First-principles data

compound & space group & case & theory & remark & result & lab value \\
\hline
Ti$_{4}$AgIn$_{3}$ & I4/mmm & neutral silver monovacancy, 32-atom simulation cell & DFT-HSE06 & - & density of states within about 0.4 eV of the Fermi level 0.706 states/eV per atom & - \\
FeOs2RuAl8 & Pm & - & DFT-PBEsol & - & magnetic moment 0.05 μB/atom & - \\
MgSc$_{2}$Ir & P4/mmm & - & DFT-HSE06 & doubtful: it includes the strain energy of another functional's geometry & formation energy -0.67 eV/atom & - \\
Ru$_{5}$Pt$_{3}$ & C2/m & - & DFT-PBEsol & - & density of states within about 0.4 eV of the Fermi level 1.121 states/eV per atom & - \\
PdNi$_{7}$Ge$_{4}$ & Pm & nickel-site copper (site 2 of 7), substituted fraction x = 1/14 & vdW-DF & doubtful: it includes the strain energy of another functional's geometry & substitution energy 0.58 eV & - \\
Rb$_{2}$ZrCl$_{4}$Br$_{2}$ & C2/m & zirconium-site indium, substituted fraction x = 1/4 & B1WC & doubtful & net spin moment of the cell 1 μB & - \\
(001) B20 PdGa surface & - & slab thickness = 14.6 Å & DFT-PBEsol & - & density of states within about 0.2 eV of the Fermi level 0.274 states/eV per atom & - \\
Ga$_{6}$Se$_{5}$S & Cm & - & HSE06+D3(BJ) & - & theoretical smallest direct gap 1.967 eV; hole mass (harmonic mean over directions) 0.351 m_e & - \\
HfNi$_{2}$Si$_{2}$ & I4/mmm & - & r2SCAN-L & - & density of states within about 0.4 eV of the Fermi level 0.545 states/eV per atom & - \\
Mg2GeO4 & Pbam & (010) surface, 13.5 Å film & DFT-HSE06 & - & theoretical band gap 5.13 eV & Mg2GeO4 (spinel, Fd-3m): optical gap = 5.1 eV (film, spectroscopic ellipsometry) \\
MgAg2GeSe4 & I-4 & (100) surface, 14.8 Å film & DFT-HSE06 & - & theoretical band gap 1.66 eV & - \\
Na2TlNbO4 & I-42m & - & DFT-r2SCAN & - & electron effective mass 0.65 m_e & - \\
Rb2TeBr3ClI2 & Cm & - & PET-MAD-S 1.6 (machine-learned potential) & - & bulk modulus 11 GPa & - \\
(001) Co$_{2}$Ge surface & P4/nmm & slab thickness = 5.8 Å & r2SCAN+rVV10 & - & density of states within about 0.2 eV of the Fermi level 0.697 states/eV per atom; spin polarisation near the Fermi level -24.44 %; largest spin moment on one atom 1.591 μB & - \\
SrAl & - & (10-10)-oriented film, thickness of about 12 Å, with substitution of the outermost Al by Ga & DFT-HSE06 & - & work function 2.68 eV & - \\
KNaHgTe$_{2}$ & I-4m2 & - & DFT-r2SCAN & - & lattice constant a 4.689 Å; lattice constant c 15.32 Å & - \\